We ran r2SCAN molecular dynamics on a recoiling B atom in BN (No. 216) (PKA bonded to 4 N, 184-atom supercell, 0 K, recoil along [0.34 0.92 -1], 49° from the direction to a bonded neighbor, impact parameter 0.6 Å relative to the B atom 2.5 Å ahead) (remark: not checked against measurements) and found that its TDE for any surviving defect is 70.8 eV and its displacement threshold energy E$_d$ for creating a Frenkel pair of any atom is 70.8 eV.
We ran r2SCAN molecular dynamics on a recoiling Al atom in AlSb (F-43m) (bonded to 4 Sb, 144-atom cell at 0 K, kicked along [1 1 0.17], 28° from pointing at a bonded neighbour, on a line that passes 0.5 Å from the Al atom 4.3 Å ahead) (remark: not checked against measurements) and found that its TDE for any surviving defect is 15.0 eV and its displacement threshold energy E$_d$ for creating a Frenkel pair of any atom is 16.4 eV.
We ran r2SCAN molecular dynamics on a recoiling S atom in MoS$_2$ (2H, bonded to 3 Mo, 150 atoms at 0 K, r2SCAN+rVV10 lattice, kick [-0.11 -0.89 1 -0.55], 104° off bond, 1.1 Å impact parameter with the S atom 4.7 Å ahead) (remark: not checked against measurements) and found that its TDE for any surviving defect is 13.7 eV and its displacement threshold energy E$_d$ for creating a Frenkel pair of any atom is 13.7 eV.
When a recoiling P atom in InP (F-43m) (bonded to 4 In, 144-atom cell at 0 K, kicked along [-0.08 -1 -0.75], 33° from pointing at a bonded neighbour, on a line that passes 0.7 Å from the P atom 4.1 Å ahead) is calculated with r2SCAN molecular dynamics (remark: not checked against measurements), the TDE for any surviving defect is 15.0 eV.